When a Ga atom (bonded to 5 O; 3.56 Å from the defect) at an O vacancy holding two H (charge +2; as one H on metal and a hydroxyl; the missing O was bonded to 3 Ga; nearest metals Ga at 2.0 Å, Ga at 2.2 Å, Ga at 2.6 Å, Ga at 3.2 Å and Ga at 3.4 Å) in amorphous indium-gallium oxide (1:5 In:Ga) is calculated with r2SCAN (remark: not checked against measurements; a learned potential made the glass; without the cell's charged background, about 0.2 eV higher per unit of positive charge; with the core hole its sign may differ), the initial-state gallium 1s core-electron binding energy minus its mean value in the film without defects is 0.56 eV and the initial-state Ga 1s core-level binding energy shift relative to the same atom in the defect-free structure is 0.42 eV.
When the reaction SiHCl3(g) → SiCl3* + H* (dissociative adsorption) at two bonded surface atoms (bare Si and bare Si) on otherwise hydrogen-terminated Si(110) surface (1.25 nm² surface cell) is calculated with RPBE//r2SCAN+rVV10 (remark: not checked against measurements), the adsorption energy of the reactant before it reacts (negative values mean binding) is 0.29 eV and the reaction energy ΔE, separated reactants → product is -1.30 eV.
We ran r2SCAN+rVV10 on a single Cu adatom on monolayer MoS2 and found that its d$_{min}$(adatom–S) at the saddle point of the lowest-energy hopping path is 2.21 angstrom, its transition-state height above the clean surface's topmost atom, for the lowest-barrier hop is 1.53 angstrom, its QTAIM (Bader) charge at the saddle point of the lowest-barrier hop is 0.39 e and its size of the adatom's Hirshfeld spin moment at the activated state of the easiest hop is 0.31 μB.
We ran HSE06 on wz-ZnO:Li,In with 4.17% Li and 4.17% In as percentages of all cation sites (fully relaxed, single Zn$_{44}$Li$_{2}$In$_{2}$O$_{48}$ SQS, single domain) (remark: the same calculation in r2SCAN+rVV10 missed its lab check) and found that its d$_{33}$ is 11.3 pm/V, its d$_{31}$ is -5.4 pm/V, its d$_{15}$ is -10.5 pm/V and its effective thin-film piezoelectric constant d33,f, clamped in plane, along c is 6.09 pm/V.
We ran binary-encounter-Bethe (BEB) theory on Hartree-Fock orbitals with an ωB97M-V threshold on gaseous SeMe (name: methylselenium) (remark: not checked against measurements) and found that its total ionisation cross section σ$_{ion}$ for 10 eV electrons is 0.221 Å², its total ionisation cross section σ$_{ion}$ for 12 eV electrons is 0.774 Å², its total ionisation cross section σ$_{ion}$ for 15 eV electrons is 1.80 Å², its total ionisation cross section σ$_{ion}$ for 20 eV electrons is 3.48 Å², its total ionisation cross section σ$_{ion}$ for 30 eV electrons is 5.65 Å² and its total ionisation cross section σ$_{ion}$ for 50 eV electrons is 7.15 Å².
We ran r2SCAN-D4//ωB97X-D3(BJ) on the gas-phase dissociative ionization e⁻ + Ga(tBu) → Ga⁺ + tBu + 2 e⁻ (remark: not checked against measurements) and found that its thermodynamic threshold (T = 0 K) is 8.08 eV.
We ran LAK on r2SCAN geometries on a Ga atom (bonded to 4 O at 1.84 to 1.92 Å) in amorphous indium gallium zinc oxide with an atomic ratio of In:Ga:Zn = 2:3:1 (undefected host, quenched structure no. 1) (remark: such values missed their lab check; a learned potential made the glass) and found that its ⁷¹Ga C_Q is -11.9 MHz.
We ran B2GP-PLYP-D3(BJ)//ωB97X-D3(BJ) on the gas-phase dissociation HfCp2(NH2)2 → HfCp(NH2)2 + Cp (remark: not checked against measurements) and found that its BDE at 0 K is 4.14 eV.
When iron on the gallium site (FeGa) in alpha-GaN (charge -1, spin 2, about Cs symmetry, nucleus: Ga with 4 N at 1.91 to 1.97 Å, 3.18 Å from the atom with the most spin, mean of 2 alike) is calculated with DD-PBE0 on HSE06 geometries (remark: the isotropic part lacks core polarization), the ⁶⁹Ga isotropic hyperfine coupling is 4.18 MHz and the ⁶⁹Ga anisotropic hyperfine parameter b (A∥ = a + 2b) is 0.63 MHz.
When the gas-phase silylation Mo((CH3)3CN)2(N(CH3)2)2 + SiH4 → Mo((CH3)3CN)2(N(CH3)2)(SiH3) + HN(CH3)2 is calculated with ωB97M-V//ωB97X-D3(BJ) (remark: not checked against measurements), the enthalpy of reaction at 298 K is 23.0 kJ/mol, the Gibbs free energy of reaction at 100 °C and 1 bar is 11.4 kJ/mol, the Gibbs free energy of reaction at 200 °C and 1 bar is 7.8 kJ/mol, the Gibbs free energy of reaction at 300 °C and 1 bar is 4.0 kJ/mol and the Gibbs free energy of reaction at 400 °C and 1 bar is 0.3 kJ/mol.
When w-Al$_{0.75}$Sc$_{0.25}$N:B with B at 8.33% of cation sites ((0001) film, in-plane biaxial strain +3%, a single quasi-random Al$_{32}$Sc$_{12}$B$_{4}$N$_{48}$ configuration) is calculated with r2SCAN+rVV10 (remark: not checked against measurements), the static dielectric constant in the c-plane, strain-clamped is 10.10 and the low-frequency dielectric constant for E ∥ c, clamped cell is 14.22.
When the Nb–Cd pair (neutral atoms, isolated) (unrestricted formalism, lowest electronic state obtained) is calculated with scalar-relativistic CCSD(T) (remark: unlike r2SCAN's), the net number of unpaired electrons at 0.9 Å is 5 and the net number of unpaired electrons at 1.2 Å is 5.